First-principles data

(1 0 0)-oriented PtMg2SrSi surface (I4mm, #107), film thickness 4.4 Å
functional: HSE06
theoretical band gap: 0.0 eV

Nb4Ir5Zn (P4/mmm), (110) surface, 8.1 Å film
functional: r²SCAN+SOC
WF: 4.6 eV

TaNbPd (P4/nmm), (100) surface, 8.2 Å film
functional: HSEsol+SOC
electronic DOS in a window of about ±0.2 eV centered on the Fermi energy: 0.607 states/eV per atom

VGaCGe, 2D sheet
functional: PBEsol
remark: doubtful
WF: 4.2 eV

WZn2MnO6 (R3, #146), Bi_Mn center, site fraction 1/4
functional: r²SCAN
remark: not the ground state
ΔE_sub: 3.7 eV

Pb4Au2Sr3 (C2/m, #12)
functional: PBEsol
average distance d_avg from Pb to the 3 nearest atoms: 2.944 angstrom

Pt3PdP2Te6 (C2/m, #12)
functional: r²SCAN+D3(BJ)-ATM
formation energy: -0.3 eV atom⁻¹

WTi4Ge3 (I4/mcm, #140)
functional: r²SCAN
electronic DOS in a window of about ±0.4 eV centered on the Fermi energy: 0.672 states/eV per atom

AlAgCoTi (P4mm, #99)
functional: PET-OMat-S (machine-learned potential)
compression modulus: 123 GPa

VSmO3 (Pnma, #62)
functional: MS-PBEl
remark: doubtful
theoretical band gap: 0.0 eV

MnCr2Se4 (Fd-3m), neutral O interstitial, 28-atom cell
functional: MS0
net spin magnetization integrated over the cell: 44 μB
largest on-site spin moment: 4.389 μB

(10-10)-oriented Pt3Ba surface (R-3m, #166), film thickness 5.2 Å
functional: HSE12s
WF: 3.4 eV